DFT results

Formula & Case & Functional & Remark & Harmonic wave number of the lowest-energy mode in the band [cm-1] & Upper end of the band's harmonic frequency range [cm-1] \\
\hline
otherwise hydrogen-terminated Si(110) surface & band of the bend of SiH bonded to three Si (mixed with the bend of SiH bonded to Ge and two Si; 4 modes per cell) at the reacting site after the step Cl* + H* → HCl(g) (at two bonded surface atoms (Si-Cl and Ge-H)), 1.3 nm² per periodic cell & r²SCAN+rVV10 & the product may have lower forms & 618 & 634 \\